Computed values

cubic Si (No. 227), decohesion at a (111) layer of aluminum atoms substituting for silicon, Al coverage 1.95 atoms nm⁻² or 1 per 4 primitive 1×1 cells, no net cell charge, cleavage through a 2.36 Å interlayer gap by r²SCAN (remark: on a k-mesh that may miss the band edges) => theoretical E$_g$ with the two halves rigidly pulled apart by 2.2 Å 0.00 eV